Calculated properties

Task: estimate the r2SCAN result for rhombohedral Ti4Hg2TlC3 (space group R3m).
Answer: D_calc 9.20 g/cm^3, cohesive energy of the solid 5.10 eV/atom and electronic density of states at the Fermi level N(EF) 0.443 per eV per atom

Task: estimate the r2SCAN+rVV10 result for tetragonal Li2MgBr4 (space group I4/mmm).
Answer: shear modulus μ 20 GPa and Young's modulus E 49 GPa

Task: estimate the r2SCAN result for monoclinic TbOs2P (space group P21/c) (nonmagnetic calculation) (remark: 4f levels left out).
Answer: calculated Eg 0.00 eV

Task: estimate the TDDFT on the F centre (PBE0, in an embedded cluster) result for rock-salt SrO.
Answer: mean F-center absorption energy (TDDFT) 3.21 eV, photon energy hν of the lowest F-centre band component (TDDFT) 3.21 eV and splitting of the F-center band components at the TD-DFT level 0.00 eV